DFT results

ωB97M-V//ωB97X-D3(BJ) gives the gas-phase ion-pair formation e⁻ + PHBr2 → PBr2⁺ + H⁻ + e⁻ (remark: not checked against measurements) a thermochemical threshold energy at 0 K of 10.67 eV.

ωB97M-V//ωB97X-D3(BJ) predicts that the gas-phase dissociative electron attachment e⁻ + B(vinyl)3 → B(vinyl)2 + C2H3⁻ (remark: not checked against measurements) has a thermochemical threshold energy at 0 K of 3.90 eV.

ωB97M-V//ωB97X-D3(BJ) predicts that the gas-phase dissociative ionization e⁻ + MoCl5(NHMe) → MoCl4(NHMe) + Cl⁺ + 2 e⁻ (remark: not checked against measurements) has a thermochemical threshold energy at 0 K of 13.98 eV.

ωB97M-V//ωB97X-D3(BJ) predicts that gas-phase dissociative attachment (e + Rh(CO)(PH₃) → CO + Rh(PH₃)⁻) (remark: not checked against measurements; a ground state's spin is unsure) has a thermochemical threshold energy at 0 K of 1.44 eV.

r²SCAN-D4//ωB97X-D3(BJ) predicts that the process MoOBr₄(g) + e⁻ → MoBr₄(g) + O⁺(g) + 2e⁻ (remark: not checked against measurements) has a thermochemical threshold energy at 0 K of 18.56 eV.

B2GP-PLYP-D3(BJ)//ωB97X-D3(BJ) predicts that the Br⁻ + NbOBr₂⁺ ion-pair channel of gas-phase NbOBr₃ under electron impact (remark: not checked against measurements) has a thermochemical threshold energy at 0 K of 9.04 eV.

B2GP-PLYP-D3(BJ)//ωB97X-D3(BJ) gives the gas-phase dissociative ionization e⁻ + BHEt → BEt⁺ (rearranged) + H + 2 e⁻ (remark: not checked against measurements) a thermochemical threshold energy at 0 K of 11.65 eV.

CCSD(T)//ωB97X-D3(BJ) gives the SiH₃⁺ + CF₃⁻ channel in the electron-impact ion-pair dissociation of gas-phase SiH₃(CF₃) (remark: not checked against measurements) a thermochemical threshold energy at 0 K of 9.97 eV.